Calculated properties

Crystal; Case; Functional; Remark; Result
hydrogen-terminated silicon (111) with one hydrogen atom on every surface atom; "band of the skeletal bend at Mo bonded to Cl, two O and Si (mixed with the motion of the slab's own bonds; Mo-Cl stretch of Cl bonded to Mo; one mode per cell) at the reacting site after the step Si-H* + MoO2Cl2 → Si-MoO2Cl* + HCl, 1.2 nm² supercell"; GGA-PBEsol; "the product may have lower forms; less sure, as it couples to atoms that were held"; harmonic vibrational frequency 313 1/cm
SiO2(101) (α-cristobalite, 4.9 single silanols/nm²); "band of the bend of OH bonded to Si (mixed with the Si-O stretch of OH bonded to Si; 2 modes per cell) at the reacting site before the step O-HfCl3* + NH3 → O-HfCl2(NH2)* + HCl (earlier: HfCl4 binds at O-H and loses Cl as HCl), 1.6 nm² supercell"; GGA-PBEsol; such values missed their lab check in r2SCAN+rVV10; intensity-weighted band center in the harmonic approximation 904 1/cm
hydroxylated α-Al2O3(0001), with 15.3 bridging OH per nm²; "band of the Hf-O stretch of O bonded to two Al and Hf (mixed with the skeletal bend at Al bonded to six O; Al-O stretch of O bonded to two Al and Hf; one mode per cell) at the reacting site before the step O-HfCl3* + H2O → O-HfCl2(OH)* + HCl (earlier: HfCl4 binds at O-H and loses Cl as HCl), 1.4 nm² cell"; rev-vdW-DF2; such values missed their lab check in r2SCAN+rVV10; harmonic vibrational frequency 736 1/cm
(0001)-oriented β-Si3N4 with 6.0 NH2 and 6.0 NH surface species per nm²; gain peak (mostly the symmetric N-H stretch of weakly hydrogen-bonded NH2 bonded to Si) in the infrared difference spectrum (after less before, reacting groups only, field normal to the surface, 20 cm-1 line width) of the step N-H* + SiMe2(NMe2)2 → N-SiMe2(NMe2)* + HNMe2, 1.5 nm² supercell; r2SCAN+rVV10; "such values missed their lab check in r2SCAN+rVV10; the product may have lower forms"; harmonic vibrational frequency 3463 1/cm
monoclinic HfO2; Sc_Hf–H_i complex, charge 0, C1 symmetry, local vibrational mode: the 2nd highest of 3, a bend or wag of H across its bond to O; r²SCAN; -; "harmonic frequency 968 1/cm; harmonic LVM frequency with one ¹⁶O located 0.98 Å from the defect H replaced by ¹⁸O 966 1/cm"
4H-CSi; P_Si–O_i complex, 4H polytype, charge +1, C1 symmetry, local vibrational mode: the highest of 3 found about its light atoms, an asymmetric C-O-Si stretch; r²SCAN; the defect has a further local mode, which wasn't calculated; "harmonic frequency 1276 1/cm; ω_harm (¹⁶O→¹⁸O at defect O) 1234 1/cm; harmonic wavenumber for ¹²C → ¹³C isotopic substitution at a site 1.40 Å from the O atom of the defect 1260 1/cm"
AlN(10-10) with NH2 and H coadsorbed one per site on all first-layer Al and N atoms respectively; "band of the C-H stretch of CH3 bonded to N (mixed with the antisymmetric C-H stretch of CH3 bonded to N; the 2nd highest in wavenumber of 3 such; one mode per cell) at the reacting site after the step N-H* + Hf(NMe2)4 → N-Hf(NMe2)3* + HNMe2, 0.9 nm² supercell"; GGA-PBEsol; the product may have lower forms; harmonic vibrational frequency 2880 1/cm
gaseous NHF2⁺; doublet, cation of: difluoroamine; ωB97X-D3(BJ); -; "harmonic frequency ω_1 (of 6 modes, lowest first) 587 1/cm; harmonic frequency ω_2 (of 6 modes, lowest first) 717 1/cm; harmonic frequency ω_3 (of 6 modes, lowest first) 1268 1/cm; harmonic frequency ω_4 (of 6 modes, lowest first) 1294 1/cm; harmonic frequency ω_5 (of 6 modes, lowest first) 1434 1/cm; harmonic frequency ω_6 (of 6 modes, lowest first) 3291 1/cm"